Q: What does r2SCAN give for a Ga atom (bonded to 4 O; 3.39 Å from the defect) at an O vacancy (charge +2; the missing O was bonded to 2 In and 1 Ga; nearest metals In at 1.9 Å, In at 2.5 Å, Ga at 2.7 Å, Ga at 3.4 Å and In at 3.8 Å) in amorphous InGaZnO4 of low density (4.75 g/cm³) (remark: such values missed their lab check; a learned potential made the glass)?
A: The quadrupole coupling C_Q of ⁷¹Ga is -16.5 MHz and the field-gradient asymmetry η is 0.47.

Q: What does r2SCAN give for a Ga atom (bonded to 6 O; 3.47 Å from the defect) at an O vacancy holding one H (charge -1; as H on metal; the missing O was bonded to 3 Ga; nearest metals Ga at 1.3 Å, Ga at 1.6 Å, Ga at 2.6 Å, Ga at 3.5 Å and Ga at 3.5 Å) in glassy Ga2O3 (remark: such values missed their lab check; a learned potential made the glass; metals trap two of the electrons, and in HSE06 such forms are almost never as stable as charge +1)?
A: The quadrupole coupling C_Q of ⁷¹Ga is -7.5 MHz and the field-gradient asymmetry η is 0.59.

Q: What does HSE06 on r²SCAN geometries give for a Ga atom (bonded to 4 O; 3.30 Å from the defect) at an O vacancy (charge 0; the missing O was bonded to 3 Ga; nearest metals Ga at 1.5 Å, Ga at 1.7 Å, Ga at 2.5 Å, In at 3.0 Å and Ga at 3.3 Å) in amorphous In-Ga oxide (In:Ga = 1:1) (remark: such values missed their lab check; a learned potential made the glass)?
A: The quadrupole coupling C_Q of ⁷¹Ga is 13.3 MHz.